{"compound": "reaction Mo(N(CH3)2)* → Mo(CH3NCH2)* + H* on Mo(321)", "method": "optB88-vdW//rev-vdW-DF2", "remark": "this method puts whole depositions too far uphill", "reaction energy (each species adsorbed separately) [eV]": -0.68}
{"compound": "reaction Fe(OH)(g) → Fe(g) + OH(g)", "method": "B2GP-PLYP-D3(BJ)//ωB97X-D3(BJ)", "remark": "not checked against measurements; a ground state's spin is unsure", "bond dissociation energy at 0 K [eV]": 3.33}
{"compound": "monoclinic HfO2", "space_group": "P21/c", "system": "interstitial Cu, charge 0, spin 1/2, about C1 symmetry, nucleus: O with 4 Hf at 2.09 to 2.30 Å and 1 Cu at 2.20 Å, 2.2 Å from the atom with the most spin", "method": "HSE06", "remark": "this charge is never the stable one", "principal ¹⁷O hyperfine value (smallest in size) [MHz]": -41.9, "principal ¹⁷O hyperfine value (middle in size) [MHz]": -42.0, "principal ¹⁷O hyperfine value (largest in size) [MHz]": -73.3, "core-polarization part of the isotropic ¹⁷O hyperfine coupling [MHz]": 7.79}
{"compound": "amorphous Al2O3 with 7.2 OH/nm²", "system": "reaction [C2H5S]* + MoCl5 → Cl* + [C2H5S]MoCl4 at a full inhibitor layer of ethanethiol (bound by EtSH + OH* → C2H5S* + H2O; 4.5 per nm²), less one molecule per cell,, 1.11 nm² slab cell, gas phase at 10 Pa", "method": "transition-state theory on rev-vdW-DF2//r2SCAN+rVV10", "remark": "not checked against measurements; from a constrained structure, not a true saddle; one patch of a glass that a learned potential made; the slab has a lower form; with estimated vibrations", "log10 of the net rate per site in s⁻¹, ignoring competing reactions (250 °C)": 2.7, "log10 of the net rate per site in s⁻¹, ignoring competing reactions (400 °C)": 1.8, "log10 of the net rate per site in s⁻¹, ignoring competing reactions (550 °C)": 1.2}
{"compound": "bare CoSi2(111), ending in a Si-Co-Si trilayer", "system": "Zr atom (bonded to 4 Cl, and to Co and 2 Si of the surface) of intact adsorbed ZrCl4, coverage 0.91 per nm²", "method": "PBEsol ΔSCF on r2SCAN+rVV10 geometries", "remark": "its lab check passed, but had no case like this; its calibration, in a metal, may not carry over; at best metastable, as a reacted form is lower; less sure for a transition metal in a compound", "core-level Zr 3d5/2 binding energy (from the Fermi level, calibrated to one measured line) [eV]": 180.50}
{"compound": "H interstitial close to the Si(001)/Si3N4 interface", "system": "0.2 Å deep in the Si from interface 2, bonds to 1 N at charge +1 vs. 1 Si at charge -1", "method": "HSE06", "remark": "one site in one model; one charge is only metastable; includes a wider rearrangement of the stack; its depth differs with its charge; this method missed its lab check; includes rebonding", "mass-weighted displacement ΔQ between the charge states (+1/-1) [amu^½ Å]": 10.2}
{"compound": "the reaction CH2C(CH2)NCHC* → CH2C(CH2)N* + CHC* on Ni-terminated δ-Ni2Si(100) (axes b < a < c)", "method": "optB88-vdW//rev-vdW-DF2", "remark": "not checked against measurements; the surface itself rearranges", "reaction energy (each species adsorbed separately) [eV]": 0.18}
{"compound": "B-doped wurtzite Ga0.75Sc0.25N with B on 16.7% of cation sites", "system": "stress-free, single Ga28Sc12B8N48 special quasirandom structure, lowest-barrier path found without constraints for polarization reversal in 48 formula units", "method": "r²SCAN", "remark": "not checked against measurements", "switching barrier [meV per formula unit]": 30.3}
{"compound": "(111) surface of L1_2 Al3Zr with one N adatom per cell", "system": "A = 116 Å² per surface cell", "method": "LAK + Boltzmann transport", "remark": "the same calculation in r2SCAN missed its lab check on pure metals; a wider cell would probably scatter more", "diffuseness 1 - p of electron scattering (share of drift momentum lost, 0 if specular)": 0.589, "added resistivity times thickness per surface of a thick film [μΩ cm nm]": 10.35, "diffuse-scattering cross-section per defect [Å²]": 11.5, "rise in resistivity times thickness over the clean surface's, scaled to one defect per nm² [μΩ cm nm]": 2.03}
{"compound": "gaseous SiCl3(NiPr2)", "system": "name: trichloro(diisopropylamino)silane", "method": "ωB97M-V//ωB97X-D3(BJ)", "remark": "not checked against measurements", "vertical ionization energy [eV]": 8.71, "adiabatic ionization energy [eV]": 8.23, "adiabatic electron affinity [eV]": 0.12, "anion vertical detachment energy [eV]": 2.28}
{"compound": "bare tungsten(110)", "system": "reaction HfCp(NMe2)3 → C11H22HfN3* + H* (by C-H scission; HfCp(NMe2)3 = (cyclopentadienyl)tris(dimethylamido)hafnium) at a full inhibitor layer of ethanol (bound by EtOH → C2H5O* + ½ H2; 6.7 per nm²), less one molecule per cell,, 1.48 nm² slab cell, gas phase at 10 Pa", "method": "transition-state theory on rev-vdW-DF2//r2SCAN+rVV10", "remark": "not checked against measurements; its electronic state is in doubt; the inhibitors move aside, over an unknown barrier; the reference layer relaxed to a lower form; with estimated vibrations", "Arrhenius activation energy of the reaction from the adsorbed state (250 °C) [eV]": 2.29, "log10 of the rate constant of the reaction from the adsorbed state in s⁻¹ (250 °C)": -13.9}
{"compound": "Gd-substituted polar orthorhombic Hf0.25Zr0.75O2 with Gd on 12.5% of cation sites and 3.12% of the O sites vacant to compensate it", "system": "zero stress, single Zr21Hf7Gd4O62 SQS, single domain, axis 1 ∥ long axis, axis 3 ∥ P (fluorite reference)", "method": "r2SCAN+rVV10", "remark": "not checked against measurements; the polar phase is strongly distorted; a more distorted form of the stress-free polar phase is lower; uncertain, as one strain is very soft; linear only in small strains", "piezoelectric constant d31 [pm/V]": -4.5, "piezoelectric constant d32 [pm/V]": -1.4, "piezoelectric constant d15 [pm/V]": -0.5, "piezoelectric constant d24 [pm/V]": 13.5}
{"compound": "B-substituted Al0.67Sc0.33N in the layered hexagonal phase, kept flat, with B at 12.5% cation-site occupancy", "system": "σ = 0, single SQS configuration, Al26Sc16B6N48", "method": "HSE06 on r2SCAN+rVV10 geometries", "remark": "this method missed its lab check", "calculated band gap (counting any defect levels) [eV]": 2.8}
{"compound": "wet-etch step in which aqueous OH⁻ breaks the Si-O bond of the SiO2 cluster model Si(OH)2F-OSi(OH)3", "system": "with 2 extra explicit water molecules and 1 M etchant, via an associative route", "method": "ωB97M-V/C-PCM//B3LYP-D4", "remark": "this method missed its lab check; the change with temperature is unreliable", "log10 of the Eyring rate per bond in s⁻¹ (80 °C, 1 mol/L of etchant)": 6.2}
{"compound": "the gas-phase reaction MoOF4 + H2 → Mo(O)HF3 + HF", "method": "PBE0-D3(BJ)", "remark": "not checked against measurements", "reaction enthalpy at 298 K [kJ/mol]": 98.9, "reaction entropy at 298 K and 1 bar [J/(mol K)]": 38}
{"compound": "amorphous phase of In-Ga-Zn-O with 1:3:6 cation stoichiometry", "system": "Ga atom (bonded to 4 O; 2.40 Å from the defect) at interstitial H (charge +1; as a hydroxyl; nearest metals Ga at 2.4 Å, Zn at 2.4 Å, Zn at 2.6 Å, Ga at 3.2 Å and Zn at 3.4 Å)", "method": "r²SCAN", "remark": "not checked against measurements; a learned potential made the glass; without the cell's charged background, about 0.2 eV higher per unit of positive charge; with the core hole its sign may differ", "initial-state Ga 1s binding-energy shift (relative to its element's mean in the defect-free film) [eV]": 0.11, "initial-state Ga 1s binding-energy shift (relative to the same atom without the defect) [eV]": 0.37}
{"compound": "MgO", "space_group": "Fm-3m", "system": "C on O's site, charge 0, spin 1, about D3d symmetry, nucleus: O with 6 Mg at 2.08 to 2.11 Å, 3.03 Å from the atom with the most spin, mean of 6 alike", "method": "HSE06", "isotropic ¹⁷O hyperfine coupling a [MHz]": -0.71, "axial ¹⁷O hyperfine coupling b (A∥ = a + 2b) [MHz]": -1.00, "quadrupole coupling eQVzz/h of ¹⁷O [MHz]": 0.49, "field-gradient asymmetry η": 0.30, "net spin on the atom (in its Voronoi cell) [electrons]": 0.008, "net p spin on the atom (in its PAW sphere) [electrons]": 0.007}
{"compound": "dissociation of Ru(TMM)(CO)2* into Ru(CO)2* and TMM* on Ru(10-11)", "system": "tmm: trimethylenemethane", "method": "optB88-vdW//rev-vdW-DF2", "remark": "this method puts whole depositions too far uphill", "reaction energy (each species adsorbed separately) [eV]": -0.34}
{"compound": "fragmentation of adsorbed Si2H6 into adsorbed SiH3SiH2 and one hydrogen adatom on the Si-terminated (111) face of C54 TiSi2 precovered with chlorine at an areal density of 10.3 atoms/nm²", "system": "simulation cell of 1.36 nm² in the surface plane", "method": "harmonic transition-state theory on RPBE//rev-vdW-DF2", "remark": "the surface itself rearranges; the layer rearranges into a lower form than its reference; an adsorbed state may be short-lived; it may split as it lands; the layer has a lower arrangement that the search missed; the barrier may be too high, as the path starts above the reactants' lowest state; counts from the reactant's rearranged layer; the top may be too high, as its layer is in a higher form than the reactant's; may include a further rebuilding of the surface; the reactant is unbound in this method, so this means little", "log10 of the forward rate constant in s⁻¹ (200 °C)": -13.4, "log10 of the forward rate constant in s⁻¹ (300 °C)": -9.0, "log10 of the forward rate constant in s⁻¹ (400 °C)": -6.0}
{"compound": "reduced-density amorphous InGaZnO4 (ρ = 5.53 g cm⁻³)", "system": "O atom (neighbours Ga at 1.83 Å (which has 4 O), In at 2.19 Å (6 O), In at 2.21 Å (6 O)), quench 3, defect-free, rearranged to lower energy, 1 eV broadening, energies calibrated to expt. ZnO peak", "method": "r2SCAN with a full core hole", "remark": "not checked against measurements; a learned potential made the glass", "peak cross-section of the O K-edge absorption (1st of 2 peaks) [Mb]": 1.14, "peak cross-section of the O K-edge absorption (2nd of 2 peaks) [Mb]": 0.78}
{"compound": "wurtzite-type AlN with zinc substituted on 4.17% and tin on 4.17% of the cation sites", "system": "σ = 0, single SQS configuration, Al44Zn2Sn2N48", "method": "GGA-PBEsol", "static permittivity perpendicular to c (at fixed strain)": 8.59, "static permittivity along c (at fixed strain)": 10.18}
{"compound": "interfacial Pt in the Cu(111)/Si3N4(0001) coincidence interface (beta polymorph of Si3N4)", "system": "Γ = 1/0.50 atoms/nm², 9:1 interface supercell, twisted by 0°, Si3N4 lattice strained -0.3% and -0.3%", "method": "RPBE", "remark": "the same calculation in r2SCAN missed its lab check; an idealized interface, with no sites tried inside the Si3N4; the conductor would break within itself first; the fracture surfaces are metastable", "Rice-Wang change in the work of separation per solute atom (negative if embrittling) (solute on the Cu fracture surface) [eV]": 0.17}
{"compound": "one Rh adatom on Rh(111) with substitutional Ir at x = 0.25 in the first atomic layer", "method": "transition-state theory on PBEsol", "remark": "not checked against measurements; the added element's arrangement is assumed", "rate per path of hopping in the easiest direction (25 °C) [s⁻¹]": 130000, "rate per path of hopping in the easiest direction (100 °C) [s⁻¹]": 3.6e+06, "rate per path of hopping in the easiest direction (250 °C) [s⁻¹]": 1.7e+08, "rate per path of hopping in the easiest direction (400 °C) [s⁻¹]": 1.4e+09}
{"compound": "MoAl5", "space_group": "No. 167", "method": "RPBE + Boltzmann transport", "remark": "the same calculation in r2SCAN missed its lab check", "phonon-limited resistivity at 673 K (along a) [μΩ cm]": 52.0, "phonon-limited resistivity at 673 K (along c) [μΩ cm]": 51.6, "phonon-limited resistivity at 673 K (averaged over directions) [μΩ cm]": 51.8}
{"compound": "bare NiSi(010), in the setting Pnma, whose b is the shortest axis", "system": "surface Ni atom (bonded to 4 Si, and to Cl of the adsorbate; 0.2 Å above the adsorbate-free surface's top heavy atom) beside reacted TaCl5 (split into Cl3Ta (on Ni and Si) and 2 × Cl (on Si)), coverage 0.89 per nm²", "method": "r2SCAN+rVV10", "remark": "the thin slab distorts; the surface is metastable, as it has a lower form; other products may be lower", "shortest bond length Ni-Si [Å]": 2.26, "longest bond length Ni-Si [Å]": 2.37, "bond length Ni-Cl (to the adsorbate) [Å]": 2.40}
{"compound": "polar orthorhombic (Pca21) Hf0.5Zr0.5O2 with La on 12.5% of the cation sites and compensating vacancies on 3.12% of the O sites", "system": "(111) film at 0% biaxial strain, one quasi-random Hf14Zr14La4O62 cell, single domain, axis 1 the long one and 3 along the polarization as counted from fluorite", "method": "LDA", "remark": "not checked against measurements; the polar phase is strongly distorted", "piezoelectric constant e31 [C/m²]": 0.00, "piezoelectric constant e32 [C/m²]": -1.44, "piezoelectric constant e15 [C/m²]": 0.25, "piezoelectric constant e24 [C/m²]": 0.73}
{"compound": "clean InP(110)", "system": "reaction Zn(CH3)2(g) → ZnCH3* + CH3* (dissociative adsorption; ZnCH3 goes to the P atom and CH3 to the In atom) at two bonded surface atoms (bare In and bare P), 1.47 nm² cell", "method": "rev-vdW-DF2//r2SCAN+rVV10", "remark": "r2SCAN+rVV10 missed its lab check on barriers", "activation barrier (from the adsorbed state) [eV]": 0.33, "transition-state energy (relative to the separated reactants) [eV]": -0.29, "reverse barrier [eV]": 0.79, "overall barrier (largest rise from any state to a later one) [eV]": 0.33}
{"compound": "aqueous HF + H3O⁺ etch step on SiN_x (cage cluster Si4(NH)6, Si-N bond broken at corner Si(OH)-NH, other corners H-passivated)", "system": "direct reaction with 1 M pre-associated etchant without forming an adduct, 3 extra explicit solvent waters", "method": "LC-ωPBE-D3(BJ)/SMD//B3LYP-D4", "remark": "this method missed its lab check", "Gibbs energy of the reactant complex relative to the separated reactants (25 °C) [kJ/mol]": -33.7, "Gibbs energy of the transition state relative to the separated reactants (Si-F forms and Si-N breaks, 25 °C) [kJ/mol]": -19.4, "Gibbs energy of the product complex relative to the separated reactants (25 °C) [kJ/mol]": -149.9}
{"compound": "bare Cu(111)", "system": "reaction C6H6N* + H2O → aniline + OH* at a full inhibitor layer of aniline (bound by aniline → C6H6N* + ½ H2; 5.4 per nm²), 1.48 nm² cell", "method": "r2SCAN+rVV10", "remark": "the reference surface relaxed to a lower form", "H-N distance at the transition state (a bond that the reaction forms) [Å]": 1.31, "O-H distance at the transition state (a bond that the reaction breaks) [Å]": 1.18, "N-Cu distance at the transition state (a bond that the reaction breaks, shorter of two) [Å]": 2.01, "N-Cu distance at the transition state (a bond that the reaction breaks, longer of two) [Å]": 3.13, "lower bound on the transition state's imaginary frequency [cm-1]": 899, "zero-point correction to the transition-state energy (relative to the separated reactants) [eV]": 0.00}
{"compound": "amorphous phase of In-Ga-Zn-O with 2:1:2 cation stoichiometry", "system": "O atom (bonded to 1 In, 1 Ga and 1 Zn at 1.81 to 2.08 Å), undefected host, quenched structure no. 2", "method": "r²SCAN", "remark": "such values missed their lab check; a learned potential made the glass", "quadrupole coupling C_Q of ¹⁷O [MHz]": 4.06, "field-gradient asymmetry η": 0.51}
{"compound": "rearranged form of α-cristobalite SiO2(101) with NH2, after replacing 3.7 NH2 per nm² by Cl", "system": "reaction NH2(surface) + HCl(g) → Cl(surface) + NH3(g), lateral cell area of 1.63 nm²", "method": "r2SCAN+rVV10", "remark": "not checked against measurements; the surface is metastable, as it has a lower form", "mean reaction energy (from zero up to this coverage) [eV]": -0.29, "mean reaction energy (from 2.5 per nm² up to this coverage) [eV]": -0.26}
{"compound": "the aqueous cleavage of the Si-O bond of Si(CH2Cl)(OH)2-OSiH3 (a cluster model of a low-k film or a silane's monolayer) by water", "system": "3 further explicit waters, in pure water, associative path", "method": "LC-ωPBE-D3(BJ)/SMD//B3LYP-D4", "remark": "this method missed its lab check; in ωB97M-V/SMD it lies below a neighboring minimum, so is no barrier from that side", "Gibbs energy of the first transition state relative to the separated reactants (Si-O forms and 2 H transfers, 25 °C) [kJ/mol]": 88.2, "Gibbs energy of the second transition state relative to the separated reactants (H transfer, 25 °C) [kJ/mol]": 82.7, "Gibbs energy of the third transition state relative to the separated reactants (Si-O breaks, 25 °C) [kJ/mol]": 83.4}